Calculated properties

PtSi [Pnma], randomly placed Si atoms on Pt sites, 6.0 per 100 lattice sites, or 12% of the Pt sites by GGA-PBEsol (remark: the perfect host distorts too; many defects may have changed form on relaxing) => closest Pt···Pt contact 2.73 angstrom, minimum Pt–Si nearest-neighbor distance 2.34 angstrom, closest Si···Si contact 2.28 angstrom
Pt2Al3 intermetallic [#164], random vacancies on the Pt sublattice, concentration 15% on the platinum sublattice, 6.0 per 100 sites overall by GGA-PBEsol => closest Pt···Pt contact 2.88 angstrom, minimum Pt–Al nearest-neighbor distance 2.44 angstrom, closest Al···Al contact 2.66 angstrom